DFT results

According to GGA-PBEsol, YVGe [P4/nmm, #129] has a N(E) within ~0.2 eV of EF of 0.731 states/eV per atom, an electron spin polarization in an energy window around EF of 19.53 %, a polycrystalline shear modulus in the Voigt-Reuss-Hill approximation of 50.35 GPa, a Young's modulus (Voigt–Reuss–Hill average) of 130.0 GPa, a single-crystal elastic constant C11 of 139.7 GPa and a single-crystal elastic constant C12 of 111.7 GPa.

At the optB88-vdW level, Sc₂ZnN [Cmcm, #63] shows a N(E) within ~0.2 eV of EF of 0.477 states/eV per atom.

According to r²SCAN, Sr₄Ag(001) surface [I4/m, #87] (8.1 Å film) (remark: doubtful) has a N(E) within ~0.2 eV of EF of 1.002 states/eV per atom.

At the HSE level, Ta₈Pd(100) surface [I4/mmm, #139] (9.6 Å film) shows a N(E) within ~0.2 eV of EF of 0.687 states/eV per atom.

According to r²SCAN, MnPt₂Zn₈(010) surface [Immm, #71] (10.5 Å film) (remark: not the ground state) has a N(E) within ~0.2 eV of EF of 0.333 states/eV per atom and a largest single-site spin moment (m_max) of 4.109 Bohr magnetons.

At the rev-vdW-DF2 level, a sheet of TaPtTe5 [Cmcm] (1 layer) shows a N(E) within ~0.2 eV of EF of 0.306 states/eV per atom.

According to GGA-PBEsol, BaAg₂GaSn(100) surface [P4/nmm, #129] (4.7 Å film) has a N(E) within ~0.2 eV of EF of 0.527 states/eV per atom.

According to DFT-LDA, Mo₂RuCu(110) surface [P4mm, #99] (9.0 Å film) has a N(E) within ~0.2 eV of EF of 0.998 states/eV per atom.